crystal & symmetry & system & observed & functional & remark & result \\
\hline
Ca4LaY3Te7S & Cm & far pair & - & DFT (r2SCAN) & - & DOS within ~0.4 eV of E$_F$ 0.429 states/eV per atom; pair interaction energy (negative = attractive) 0.055 eV \\
AgAsS & Pnma & (001) surface plane, 14.8 Å film & - & HISS & doubtful: it includes the strain energy of another functional's geometry & γ$_{surf}$ 1.01 J m⁻² \\
Mo$_3$CsTe$_3$ & - & (10$\bar{1}$0) thin film, about 9 Å thick & - & HISS & - & calculated bandgap energy 0.00 eV \\
RhIr$_3$ & Pm$\bar{3}$m & - & - & HSE03 & - & calculated bandgap energy 0.00 eV \\
CaSrSe$_2$S$_2$ & Pnc2 & - & - & DFT (r2SCAN) & - & harmonic average of the effective mass of holes over crystal directions 0.478 m_0; Hill-averaged shear modulus G$_H$ 31.24 GPa; Hill-averaged Young's modulus 77.99 GPa; mixing energy relative to SrCaSe$_4$ and SrCaS$_4$ in the P4/nbm structure 16.71 meV atom⁻¹; ν$_{VRH}$ 0.248; speed of sound (longitudinal, polycrystalline) 4.845 km/s \\
Zn$_8$SSe$_7$ & P3m1 & neutral vacant Se site (VSe) (site 1 of 7), 48-atom cell & - & r2SCANh & - & calculated largest energy gap near the Fermi level 2.376 eV; calculated HOMO-LUMO gap 2.376 eV \\
InLiSe$_2$ & R$\bar{3}$m & - & InLiSe2 (orthorhombic, Pna21): band gap 2.86 eV (direct) & hybrid DFT (HSE06) & - & calculated bandgap energy 1.59 eV \\
Zn$_2$Hg$_2$CdTe$_5$ & C2 & - & - & DFT (r2SCAN) & - & formation energy per atom -0.41 eV/atom \\